DFT results

| formula | space group | system | theory | remark | specific surface energy [J m⁻²] |
|---|---|---|---|---|---|
| HfO2 | P42/nmc | (100) surface, 5.4 Å film | PW91 | doubtful: it includes the strain energy of another functional's geometry | 1.80 |
| orthorhombic silver thiophosphate(100) slab | Pmn21, no. 31 | 15.1 Å film | DFT-PBEsol | - | 0.31 |